Calculated properties

fcc Rh(111) with one adsorbed N atom per cell (100 Å² surface cell) was studied in DFT-r2SCAN, where its mean Rh-N bond length between added atoms and the substrate equals 1.88 Å.